{"compound": "low-density a-InGaZnO4 (ρ = 4.75 g/cm³)", "system": "O atom (bonded to 2 Ga and 1 Zn; to 1 Ga and 2 Zn without the defect; 2.46 Å from the defect) at an O vacancy holding one H (charge +1; as H on metal; the missing O was bonded to 2 In and 1 Ga; nearest metals Ga at 1.7 Å, In at 2.2 Å, In at 2.3 Å, Ga at 3.0 Å and Zn at 3.1 Å)", "method": "r²SCAN", "remark": "such values missed their lab check; a learned potential made the glass; the sign means little, as η is near 1", "¹⁷O NMR quadrupolar coupling parameter C_Q [MHz]": -4.55, "electric-field-gradient (EFG) asymmetry η": 0.96}
{"compound": "m-hafnium oxide", "system": "(F(O) + Ti(Hf)) complex, charge 0, spin 1/2, on the O site with 3 Hf at a mean 2.08 Å, about C1 symmetry, nucleus: F with 2 Hf at 2.12 to 2.24 Å and 1 Ti at 2.21 Å, part of the defect, 2.21 Å from the atom with the most spin", "method": "r2SCAN on HSE06 geometries", "net spin within the atom's Voronoi cell [electrons]": 0.020}
{"compound": "diamond cubic silicon", "space_group": "No. 227", "system": "substitutional Au impurity neighboring an interstitial vanadium atom, charge +1, spin 1/2, about C2v symmetry, nucleus: Au with 4 Si at 2.40 to 2.46 Å and 1 V at 2.75 Å, part of the defect, 2.75 Å from the atom with the most spin", "method": "HSE", "remark": "transition-metal guests' couplings missed their lab check; the ground state is unsure; may be spin-contaminated; rough, as it's sensitive to the k-mesh; the orbital term is left out, and may be large", "¹⁹⁷Au Fermi contact term a_iso [MHz]": 50.1, "axial hyperfine constant b of the ¹⁹⁷Au nucleus (where A∥ = a + 2b) [MHz]": -11.8}
{"compound": "a-InZnO (In:Zn = 2:1)", "system": "O atom (neighbours Zn at 2.03 Å (which has 4 O), In at 2.17 Å (5 O), In at 2.18 Å (5 O), In at 2.31 Å (5 O)), pristine, quenched model 4, 1 eV broadening, energies calibrated against the measured ZnO peak", "method": "r2SCAN with half a core hole", "remark": "not checked against measurements; a learned potential made the glass", "O K-edge XANES peak height (absolute cross section, peak 1 of 2) [Mb]": 1.23, "cross section at the 2nd of 2 maxima in the O K-edge NEXAFS [Mb]": 1.02}